DFT results

Formula	Space group	Method	Refraction index	Birefringence δ
rhombohedral In<sub>6</sub>WO<sub>12</sub>	#148	r2SCAN, of the electrons alone, at long wavelengths	2.198	0.063